| Compound | Space group | Case | Functional | Remark | net μ_spin per cell [μB] | Maximum atom-resolved spin moment [μB] |
|---|---|---|---|---|---|---|
| Sc4GeTe7 | P-3m1 | I substituting for Te (site 4 of 4), 1 in 21 | HSE06 | doubtful | 0.500 | 0.042 |